Q: What does HSE06 (relaxed in HSE06) give for self-trapped holes (a peroxide at charge +2) in amorphous Ga-Zn oxide (Ga:Zn = 2:1) (remark: a learned potential made the glass; not checked against measurements, and a related check on crystals missed)?
A: The standard deviation of the (+2/0) charge transition level across sites at the top of the valence band is 0.16 eV, the standard deviation of the (+2/+1) charge transition level across sites at the top of the valence band is 0.28 eV, the standard deviation of the (+1/0) charge transition level across sites at the top of the valence band is 0.20 eV, the standard deviation of the (+2/0) charge transition level above the VBM, across sites at the top of the valence band is 0.22 eV, the standard deviation of the (+2/+1) charge transition level above the VBM, across sites at the top of the valence band is 0.40 eV and the standard deviation of the (+1/0) charge transition level above the VBM, across sites at the top of the valence band is 0.07 eV.